formula, case, theory, remark, distance from Pt to its nearest atom [Å]
"Pt interstitial in hydrogenated amorphous silicon nitride (a-SiN:H, 20 at.% H)", "charge +1, mean over cells' lowest sites", r²SCAN, this method missed its lab check; the glass is a bond-switching model, 1.56